Calculated properties

[r²SCAN+rVV10 on rescaled rev-vdW-DF2 geometries] As substituting for one Si atom at a depth of 1.9 Å in Co/Si-terminated CoSi2(110) (remark: the same calculation in rev-vdW-DF2 missed its lab check on pure metals): energy change on replacing one silicon atom with arsenic drawn from gaseous AsH3 less 3/2 H2, the removed atom going to solid silicon = 0.18 eV, segregation energy relative to the equivalent site 3.8 Å below the surface (negative if this site is favored) = 0.04 eV
[PBEsol on r²SCAN geometries] Pt_Ru in a-Ru50Ta50, mean value over the sites sampled (remark: not checked against measurements; a learned potential made the glass; only 2 sites gave a value): substitution energy relative to bulk Pt and bulk Ru = -0.76 eV
[RPBE on r²SCAN geometries] Ti_W in a-W39Si23N38, mean value over the sites sampled (remark: not checked against measurements; a learned potential made the glass): substitution energy relative to bulk Ti and bulk W = -1.96 eV
[BEEF-vdW on rescaled rev-vdW-DF2 geometries] Nb in place of one Rh atom 0.8 Å below the Si-terminated MnP-type RhSi(011) surface, axes b < a < c (remark: the same calculation in rev-vdW-DF2 missed its lab check on pure metals): substitution energy of Nb for Rh relative to bulk Nb and bulk Rh = 2.05 eV, segregation energy relative to the equivalent site 3.3 Å below the surface (negative if this site is favored) = 0.40 eV
[BEEF-vdW on rescaled rev-vdW-DF2 geometries] substitutional Pd at the Mo site 1.7 Å below the Si-terminated (10-11) surface of hexagonal MoSi2 (remark: the same calculation in rev-vdW-DF2 missed its lab check on pure metals): substitution energy of Pd for Mo relative to bulk Pd and bulk Mo = 0.79 eV, segregation energy relative to the equivalent site 4.6 Å below the surface (negative if this site is favored) = -0.73 eV
[BEEF-vdW on rescaled rev-vdW-DF2 geometries] Rh in place of one Pd atom 4.5 Å below the Pd(111) surface (remark: the same calculation in rev-vdW-DF2 missed its lab check on pure metals): substitution energy of Rh for Pd relative to bulk Rh and bulk Pd = 0.29 eV
[rev-vdW-DF2] Pd in place of one Ni atom 5.0 Å below the Ni/Si-terminated NiSi(010) surface, axes b < a < c (remark: this method missed its lab check on pure metals): energy to replace one nickel atom with palladium, using solid palladium and ferromagnetic solid nickel as reservoirs = 0.22 eV
[rev-vdW-DF2] Ir substituted for a single top-layer atom at the (111) face of ferromagnetic Ni (remark: this method missed its lab check on pure metals): energy to replace one nickel atom with iridium, using solid iridium and ferromagnetic solid nickel as reservoirs = 0.10 eV, segregation energy relative to the equivalent site 4.0 Å below the surface (negative if this site is favored) = -0.05 eV
[r²SCAN+rVV10 on rescaled rev-vdW-DF2 geometries] Sb substituting for one Ti atom at a depth of 1.1 Å in Si/Ti-terminated Ti5Si3(0001), Sb shifts off the site during geometry optimization (remark: the same calculation in rev-vdW-DF2 missed its lab check on pure metals; the slab may have a lower magnetic state; not fully relaxed; metastable, as a structure with a displaced host atom lies over 1 eV lower): energy change on replacing one titanium atom with antimony drawn from gaseous SbH3 less 3/2 H2, the removed atom going to solid titanium = 0.35 eV, segregation energy relative to the equivalent site 3.8 Å below the surface (negative if this site is favored) = -1.67 eV
[r2SCAN] W on Ti's site in amorphous TiB2, mean over sites (remark: not checked against measurements; a learned potential made the glass): substitution energy relative to bulk W and bulk Ti = 1.37 eV
[r²SCAN+rVV10 on rescaled rev-vdW-DF2 geometries] substitutional Zr at a lattice site 2.3 Å below the stepped Mo(321) surface (remark: the same calculation in rev-vdW-DF2 missed its lab check on pure metals; run without spin, though it may be magnetic): substitution energy of Zr for Mo relative to bulk Zr and bulk Mo = -0.14 eV, segregation energy relative to the equivalent site 4.0 Å below the surface (negative if this site is favored) = 0.02 eV
[BEEF-vdW on rescaled rev-vdW-DF2 geometries] Nb in place of one Ni atom 0.2 Å below the Al/Ni-terminated NiAl(110) surface (remark: the same calculation in rev-vdW-DF2 missed its lab check on pure metals): energy to replace one nickel atom with niobium, using solid niobium and ferromagnetic solid nickel as reservoirs = 1.70 eV, segregation energy relative to the equivalent site 4.2 Å below the surface (negative if this site is favored) = -0.49 eV
[r²SCAN+rVV10 on rescaled rev-vdW-DF2 geometries] H_Ti in C49-TiSi2(021) (Si termination, site depth 1.0 Å), axes a < c < b, H sits at the side of the vacancy, whose formation is included (remark: the same calculation in rev-vdW-DF2 missed its lab check on pure metals; the real surface would probably be partly covered by its own adatoms; metastable, as the impurity lies lower away from the site): energy to substitute H for Ti, with H from ½ H2(g) and Ti returned to Ti(s) = 3.23 eV, segregation energy relative to the equivalent site 4.5 Å below the surface (negative if this site is favored) = -0.72 eV
[r²SCAN+rVV10 on rescaled rev-vdW-DF2 geometries] H_Ir in the outermost atomic layer of Ir(100), H relaxed to one side of the vacancy, including the energy of vacancy formation (remark: the same calculation in rev-vdW-DF2 missed its lab check on pure metals; the real surface reconstructs, unlike this one; metastable, as the impurity lies lower away from the site): energy to substitute H for Ir, with H from ½ H2(g) and Ir returned to Ir(s) = 0.79 eV, segregation energy relative to the equivalent site 3.8 Å below the surface (negative if this site is favored) = -1.22 eV
[RPBE on rescaled rev-vdW-DF2 geometries] Sc in place of one Cu atom 2.1 Å below the Cu(111) surface (remark: the same calculation in rev-vdW-DF2 missed its lab check on pure metals): substitution energy of Sc for Cu relative to bulk Sc and bulk Cu = -0.27 eV, segregation energy relative to the equivalent site 4.1 Å below the surface (negative if this site is favored) = -0.10 eV
[RPBE on rescaled rev-vdW-DF2 geometries] Pd_Si in IrSi(011) (Si termination, depth 4.5 Å), lattice constants ordered b < a < c (remark: the same calculation in rev-vdW-DF2 missed its lab check on pure metals; a whole plane shifted sideways, so it may depend on the slab's size): substitution energy of Pd for Si relative to bulk Pd and bulk Si = 3.00 eV
[r2SCAN] Ti_Zr in a-ZrB2, mean value over the sites sampled (remark: not checked against measurements; a learned potential made the glass): substitution energy relative to bulk Ti and bulk Zr = 0.07 eV
[r2SCAN] Nb_Ti in a-Ti47N33O20, mean value over the sites sampled (remark: not checked against measurements; a learned potential made the glass): substitution energy relative to bulk Nb and bulk Ti = 1.24 eV
[rev-vdW-DF2] Ti in place of one Si atom 5.3 Å below the Si-terminated ZrSi2(021) surface, axes c < a < b, Ti relaxes off the site (remark: this method missed its lab check on pure metals): substitution energy of Ti for Si relative to bulk Ti and bulk Si = 1.88 eV
[RPBE on rescaled rev-vdW-DF2 geometries] Sc_Al in Al3Ta(110) (Al termination, depth 4.0 Å) (remark: the same calculation in rev-vdW-DF2 missed its lab check on pure metals): substitution energy of Sc for Al relative to bulk Sc and bulk Al = 0.71 eV
[RPBE on r²SCAN geometries] In on Zr's site in amorphous Ni50Zr50, mean over sites (remark: not checked against measurements; a learned potential made the glass; only 2 sites gave a value): substitution energy relative to bulk In and bulk Zr = 0.00 eV
[rev-vdW-DF2] Zr_Ta in the outermost atomic layer of Ta(110) (remark: this method missed its lab check on pure metals): substitution energy of Zr for Ta relative to bulk Zr and bulk Ta = -0.44 eV, segregation energy relative to the equivalent site 4.6 Å below the surface (negative if this site is favored) = -0.91 eV
[r2SCAN] Li on Ru's site in amorphous Ru80P20, mean over sites (remark: not checked against measurements; a learned potential made the glass): substitution energy relative to bulk Li and bulk Ru = -0.12 eV
[r²SCAN+rVV10 on rescaled rev-vdW-DF2 geometries] substitutional Mg at a site 4.4 Å below the Ru(10-11) surface (remark: the same calculation in rev-vdW-DF2 missed its lab check on pure metals): substitution energy of Mg for Ru relative to bulk Mg and bulk Ru = 0.65 eV
[RPBE on r²SCAN geometries] Ta_Zr in a-Ni50Zr50, mean value over the sites sampled (remark: not checked against measurements; a learned potential made the glass; only 2 sites gave a value): substitution energy relative to bulk Ta and bulk Zr = 0.43 eV
[BEEF-vdW on rescaled rev-vdW-DF2 geometries] Sc substituting for one Cu atom at a depth of 3.5 Å in Al-terminated θ-CuAl2(001), Sc shifts off the site during geometry optimization (remark: the same calculation in rev-vdW-DF2 missed its lab check on pure metals; in this small cell a structure with slid planes lies lower): substitution energy of Sc for Cu relative to bulk Sc and bulk Cu = 1.14 eV
[r²SCAN+rVV10 on rescaled rev-vdW-DF2 geometries] Sc_Al in RuAl(100) (Al termination, depth 2.8 Å) (remark: the same calculation in rev-vdW-DF2 missed its lab check on pure metals): substitution energy of Sc for Al relative to bulk Sc and bulk Al = 0.38 eV, segregation energy relative to the equivalent site 5.8 Å below the surface (negative if this site is favored) = 0.03 eV
[PBEsol on r²SCAN geometries] P_Zr in a-Cu50Zr50, mean value over the sites sampled (remark: not checked against measurements; a learned potential made the glass; only 1 site gave a value): substitution energy relative to bulk P and bulk Zr = -0.69 eV
[PBEsol on r²SCAN geometries] Bi_Ta in a-TaC, mean value over the sites sampled (remark: not checked against measurements; a learned potential made the glass): substitution energy relative to bulk Bi and bulk Ta = 4.92 eV
[RPBE on rescaled rev-vdW-DF2 geometries] Ru substituting for one Ti atom at a depth of 3.1 Å in Si/Ti-terminated TiSi(210), b < c < a setting (remark: the same calculation in rev-vdW-DF2 missed its lab check on pure metals): substitution energy of Ru for Ti relative to bulk Ru and bulk Ti = 1.21 eV, segregation energy relative to the equivalent site 5.1 Å below the surface (negative if this site is favored) = -0.04 eV
[PBEsol on r²SCAN geometries] Ga on Ti's site in amorphous Ti38B25N37, mean over sites (remark: not checked against measurements; a learned potential made the glass): substitution energy relative to bulk Ga and bulk Ti = 3.35 eV
[RPBE on rescaled rev-vdW-DF2 geometries] one rhodium atom incorporated on the titanium sublattice of Al3Ti at 4.0 Å below the aluminum-terminated (110) face (remark: the same calculation in rev-vdW-DF2 missed its lab check on pure metals): substitution energy of Rh for Ti relative to bulk Rh and bulk Ti = -0.53 eV